Calculated properties

- amorphous mixed oxide of indium, gallium and zinc in the atomic proportions 1:2:1, In atom (neighbours O at 2.05, 2.07, 2.07 and 2.14 Å; nearest metal Zn at 3.00 Å; 3.61 Å from the defect) at an O vacancy holding one H (charge 0; as H on metal; the missing O was bonded to 1 In and 2 Ga; nearest metals Ga at 1.8 Å, Ga at 2.3 Å, Ga at 3.1 Å, In at 3.4 Å and Ga at 3.5 Å): HSE06 on r2SCAN geometries (remark: not checked against measurements; a learned potential made the glass; this method's Ga and In couplings were 30 to 70% too small in two measured radicals; the isotropic part lacks core polarization; this form is never the stable one in HSE06) ¹¹⁵In isotropic hyperfine coupling constant 29.7 MHz, principal ¹¹⁵In hyperfine coupling constant of least magnitude 29.1 MHz, ¹¹⁵In hyperfine coupling tensor principal component (intermediate in magnitude) 29.4 MHz, largest-magnitude principal value of the ¹¹⁵In hyperfine tensor 30.7 MHz
- amorphous In-Ga oxide (In:Ga = 1:1), In atom (neighbours O at 2.13, 2.17, 2.25 and 2.34 Å; nearest metal Ga at 3.32 Å; 3.38 Å from the defect) with the most spin in its sphere at an O vacancy holding one H (charge 0; as H on metal; the missing O was bonded to 1 In and 2 Ga; nearest metals In at 2.1 Å, Ga at 2.1 Å, Ga at 2.2 Å, Ga at 3.1 Å and In at 3.4 Å): r2SCAN (remark: not checked against measurements; a learned potential made the glass; this method's Ga and In couplings were 30 to 70% too small in two measured radicals; the isotropic part lacks core polarization; this form is never the stable one in HSE06) ¹¹⁵In isotropic hyperfine coupling constant 5966 MHz, principal ¹¹⁵In hyperfine coupling constant of least magnitude 5879 MHz, ¹¹⁵In hyperfine coupling tensor principal component (intermediate in magnitude) 5884 MHz, largest-magnitude principal value of the ¹¹⁵In hyperfine tensor 6136 MHz
- amorphous mixed oxide of indium, gallium and zinc in the atomic proportions 5:1:6, In atom (neighbours O at 2.17, 2.18, 2.19, 2.21 and 2.31 Å; nearest metal Ga at 2.91 Å; 2.02 Å from the defect) at an O vacancy holding one H (charge 0; as H on metal; the missing O was bonded to 1 In, 1 Ga and 2 Zn; nearest metals Ga at 1.6 Å, In at 2.0 Å, Zn at 2.6 Å, Zn at 2.7 Å and Zn at 2.7 Å): HSE06 on r2SCAN geometries (remark: not checked against measurements; a learned potential made the glass; it may ionize in a larger cell; this method's Ga and In couplings were 30 to 70% too small in two measured radicals; the isotropic part lacks core polarization; this form is never the stable one in HSE06) ¹¹⁵In isotropic hyperfine coupling constant 1841 MHz, principal ¹¹⁵In hyperfine coupling constant of least magnitude 1782 MHz, ¹¹⁵In hyperfine coupling tensor principal component (intermediate in magnitude) 1782 MHz, largest-magnitude principal value of the ¹¹⁵In hyperfine tensor 1959 MHz
- amorphous mixed oxide of indium, gallium and zinc in the atomic proportions 4:1:1, In atom (neighbours O at 2.12, 2.14, 2.18, 2.21 and 2.25 Å; nearest metal In at 3.27 Å; 4.9 Å from the defect) at an O vacancy (charge +1; the missing O was bonded to 2 In, 1 Ga and 1 Zn; nearest metals Zn at 1.9 Å, Ga at 2.0 Å, In at 2.5 Å, In at 2.7 Å and Ga at 3.2 Å): LAK on r2SCAN geometries (remark: not checked against measurements; a learned potential made the glass; the structure isn't a minimum in HSE06; the isotropic part lacks core polarization; this form is never the stable one in HSE06) ¹¹⁵In isotropic hyperfine coupling constant 33.8 MHz, principal ¹¹⁵In hyperfine coupling constant of least magnitude 31.5 MHz, ¹¹⁵In hyperfine coupling tensor principal component (intermediate in magnitude) 31.7 MHz, largest-magnitude principal value of the ¹¹⁵In hyperfine tensor 38.1 MHz
- a-InGaO (In:Ga = 1:2), In atom (neighbours O at 2.19, 2.21, 2.22, 2.24, 2.26 and 2.45 Å; nearest metal Ga at 3.10 Å; 7.64 Å from the defect) at an O vacancy holding one H (charge 0; as H on metal; the missing O was bonded to 4 In; nearest metals In at 2.0 Å, In at 2.3 Å, In at 2.4 Å, Ga at 3.4 Å and Ga at 3.6 Å): r2SCAN (remark: not checked against measurements; a learned potential made the glass; it may ionize in a larger cell; this method's Ga and In couplings were 30 to 70% too small in two measured radicals; the isotropic part lacks core polarization; this form is never the stable one in HSE06) ¹¹⁵In isotropic hyperfine coupling constant 282 MHz, principal ¹¹⁵In hyperfine coupling constant of least magnitude 282 MHz, ¹¹⁵In hyperfine coupling tensor principal component (intermediate in magnitude) 282 MHz, largest-magnitude principal value of the ¹¹⁵In hyperfine tensor 283 MHz
- amorphous mixed oxide of indium, gallium and zinc in the atomic proportions 1:4:1, In atom (neighbours O at 2.05, 2.06, 2.06, 2.27 and 2.57 Å; H at 2.20 Å; nearest metal Ga at 3.18 Å; 2.2 Å from the defect) at an O vacancy holding one H (charge 0; as H on metal; the missing O was bonded to 1 In and 2 Ga; nearest metals Ga at 1.7 Å, Ga at 1.9 Å, In at 2.4 Å, Ga at 3.4 Å and Zn at 3.5 Å): HSE06 on r2SCAN geometries (remark: not checked against measurements; a learned potential made the glass; it may ionize in a larger cell; this method's Ga and In couplings were 30 to 70% too small in two measured radicals; the isotropic part lacks core polarization; this form is never the stable one in HSE06) ¹¹⁵In isotropic hyperfine coupling constant 267 MHz, principal ¹¹⁵In hyperfine coupling constant of least magnitude 255 MHz, ¹¹⁵In hyperfine coupling tensor principal component (intermediate in magnitude) 255 MHz, largest-magnitude principal value of the ¹¹⁵In hyperfine tensor 291 MHz
- low-density a-InGaZnO₄ (ρ = 5.24 g/cm³), In atom (neighbours O at 2.11, 2.12 and 2.20 Å; nearest metal Zn at 2.98 Å; 2.15 Å from the defect) with the most spin in its sphere at an O vacancy holding one H (charge 0; as H on metal; the missing O was bonded to 1 In and 2 Zn; nearest metals Zn at 1.6 Å, Zn at 2.0 Å, In at 2.1 Å, Zn at 3.8 Å and In at 4.0 Å): r2SCAN (remark: not checked against measurements; a learned potential made the glass; it may ionize in a larger cell; this method's Ga and In couplings were 30 to 70% too small in two measured radicals; the isotropic part lacks core polarization; this form is never the stable one in HSE06) ¹¹⁵In isotropic hyperfine coupling constant 6545 MHz, principal ¹¹⁵In hyperfine coupling constant of least magnitude 6483 MHz, ¹¹⁵In hyperfine coupling tensor principal component (intermediate in magnitude) 6484 MHz, largest-magnitude principal value of the ¹¹⁵In hyperfine tensor 6668 MHz
- amorphous mixed oxide of indium, gallium and zinc in the atomic proportions 10:1:1, In atom (neighbours O at 2.11, 2.12, 2.13, 2.21 and 2.21 Å; nearest metal In at 3.21 Å; 4.72 Å from the defect) at an O vacancy holding one H (charge 0; as H on metal; the missing O was bonded to 4 In; nearest metals In at 1.9 Å, In at 2.0 Å, In at 2.5 Å, In at 2.9 Å and In at 4.1 Å): r2SCAN (remark: not checked against measurements; a learned potential made the glass; it may ionize in a larger cell; this method's Ga and In couplings were 30 to 70% too small in two measured radicals; the isotropic part lacks core polarization; this form is never the stable one in HSE06) ¹¹⁵In isotropic hyperfine coupling constant 61.0 MHz, principal ¹¹⁵In hyperfine coupling constant of least magnitude 58.9 MHz, ¹¹⁵In hyperfine coupling tensor principal component (intermediate in magnitude) 59.1 MHz, largest-magnitude principal value of the ¹¹⁵In hyperfine tensor 65.0 MHz
- a-InGaO (In:Ga = 2:1), In atom (neighbours O at 2.07, 2.12, 2.15, 2.24 and 2.36 Å; nearest metal Ga at 2.97 Å; 2.45 Å from the defect) at an O vacancy holding one H (charge 0; as H on metal; the missing O was bonded to 2 In and 2 Ga; nearest metals In at 1.8 Å, Ga at 2.1 Å, In at 2.5 Å, Ga at 2.9 Å and In at 3.0 Å): LAK on r2SCAN geometries (remark: not checked against measurements; a learned potential made the glass; it may ionize in a larger cell; the isotropic part lacks core polarization; this form is never the stable one in HSE06) ¹¹⁵In isotropic hyperfine coupling constant 1065 MHz, principal ¹¹⁵In hyperfine coupling constant of least magnitude 1004 MHz, ¹¹⁵In hyperfine coupling tensor principal component (intermediate in magnitude) 1006 MHz, largest-magnitude principal value of the ¹¹⁵In hyperfine tensor 1184 MHz
- amorphous mixed oxide of indium, gallium and zinc in the atomic proportions 3:1:1, metal with the most spin at an O vacancy holding one H (charge 0; with one electron trapped on metals): r2SCAN (remark: not checked against measurements; a learned potential made the glass; this method's Ga and In couplings were 30 to 70% too small in two measured radicals; the isotropic part lacks core polarization; such forms are almost never the stable ones; most sites may ionize in a larger cell; some sites have a separate and much higher structure than the next lower charge's) isotropic ¹¹⁵In hyperfine coupling, mean over 8 sites where that is In 3577 MHz, isotropic part of the ¹¹⁵In hyperfine tensor (lowest across 8 sites where the atom concerned is In) 2263 MHz, isotropic part of the ¹¹⁵In hyperfine tensor (highest across 8 sites where the atom concerned is In) 4535 MHz, 1σ spread of ¹¹⁵In A_iso over 8 sites where that metal is In 1015 MHz
- amorphous mixed oxide of indium, gallium and zinc in the atomic proportions 1:3:6, In atom (neighbours O at 2.02, 2.11, 2.19 and 2.22 Å; H at 1.86 Å; nearest metal Zn at 2.85 Å; 1.86 Å from the defect) at an O vacancy holding one H (charge 0; as H on metal; the missing O was bonded to 1 In, 1 Ga and 1 Zn; nearest metals Ga at 2.1 Å, Zn at 2.2 Å, In at 2.2 Å, Zn at 3.3 Å and Zn at 3.5 Å): r2SCAN (remark: not checked against measurements; a learned potential made the glass; it may ionize in a larger cell; this method's Ga and In couplings were 30 to 70% too small in two measured radicals; the isotropic part lacks core polarization; this form is never the stable one in HSE06) ¹¹⁵In isotropic hyperfine coupling constant 182 MHz, principal ¹¹⁵In hyperfine coupling constant of least magnitude 174 MHz, ¹¹⁵In hyperfine coupling tensor principal component (intermediate in magnitude) 175 MHz, largest-magnitude principal value of the ¹¹⁵In hyperfine tensor 199 MHz
- a-InZnO (In:Zn = 1:5), In atom (neighbours O at 2.13, 2.14, 2.15 and 2.20 Å; nearest metal Zn at 2.98 Å; 2.73 Å from the defect) with the most spin in its sphere at an O vacancy holding one H (charge 0; as H on metal; the missing O was bonded to 1 In and 3 Zn; nearest metals Zn at 1.9 Å, Zn at 2.2 Å, Zn at 2.2 Å, In at 2.7 Å and Zn at 3.1 Å): LAK on r2SCAN geometries (remark: not checked against measurements; a learned potential made the glass; it may ionize in a larger cell; the isotropic part lacks core polarization; this form is never the stable one in HSE06) ¹¹⁵In isotropic hyperfine coupling constant 2380 MHz, principal ¹¹⁵In hyperfine coupling constant of least magnitude 2307 MHz, ¹¹⁵In hyperfine coupling tensor principal component (intermediate in magnitude) 2310 MHz, largest-magnitude principal value of the ¹¹⁵In hyperfine tensor 2524 MHz
- amorphous mixed oxide of indium, gallium and zinc in the atomic proportions 2:3:1, In atom (neighbours O at 2.07, 2.09, 2.09, 2.16 and 2.59 Å; nearest metal Ga at 3.04 Å; 1.97 Å from the defect) at an O vacancy (charge +1; the missing O was bonded to 1 In and 2 Ga; nearest metals Ga at 1.8 Å, In at 2.0 Å, Ga at 2.2 Å, Zn at 3.0 Å and In at 3.2 Å): HSE06 on r2SCAN geometries (remark: not checked against measurements; a learned potential made the glass; this method's Ga and In couplings were 30 to 70% too small in two measured radicals; the isotropic part lacks core polarization; this form is never the stable one in HSE06) ¹¹⁵In isotropic hyperfine coupling constant 835 MHz, principal ¹¹⁵In hyperfine coupling constant of least magnitude 785 MHz, ¹¹⁵In hyperfine coupling tensor principal component (intermediate in magnitude) 791 MHz, largest-magnitude principal value of the ¹¹⁵In hyperfine tensor 929 MHz
- a-InZnO (In:Zn = 2:1), In atom (neighbours O at 2.08, 2.14, 2.14, 2.19, 2.26 and 2.33 Å; nearest metal Zn at 3.04 Å; 3.87 Å from the defect) at an O vacancy with one H 3.1 Å away (charge 0; as H on metal; the missing O was bonded to 3 In and 1 Zn; the metals nearest to the vacant site are In at 1.8 Å, In at 2.2 Å, In at 2.2 Å, In at 3.4 Å and In at 3.5 Å): LAK on r2SCAN geometries (remark: not checked against measurements; a learned potential made the glass; the structure isn't a minimum in HSE06; the isotropic part lacks core polarization; this form is never the stable one in HSE06) ¹¹⁵In isotropic hyperfine coupling constant -35.6 MHz, principal ¹¹⁵In hyperfine coupling constant of least magnitude -35.0 MHz, ¹¹⁵In hyperfine coupling tensor principal component (intermediate in magnitude) -35.5 MHz, largest-magnitude principal value of the ¹¹⁵In hyperfine tensor -36.3 MHz
- amorphous mixed oxide of indium, gallium and zinc in the atomic proportions 2:1:2, In atom (neighbours O at 2.16, 2.22, 2.27 and 2.30 Å; nearest metal In at 3.10 Å; 3.08 Å from the defect) with the most spin in its sphere at an O vacancy holding one H (charge 0; as H on metal; the missing O was bonded to 1 In and 3 Zn; nearest metals Zn at 1.8 Å, Zn at 2.3 Å, Zn at 2.3 Å, In at 3.1 Å and Zn at 3.6 Å): LAK on r2SCAN geometries (remark: not checked against measurements; a learned potential made the glass; the isotropic part lacks core polarization; this form is never the stable one in HSE06) ¹¹⁵In isotropic hyperfine coupling constant 5597 MHz, principal ¹¹⁵In hyperfine coupling constant of least magnitude 5501 MHz, ¹¹⁵In hyperfine coupling tensor principal component (intermediate in magnitude) 5510 MHz, largest-magnitude principal value of the ¹¹⁵In hyperfine tensor 5779 MHz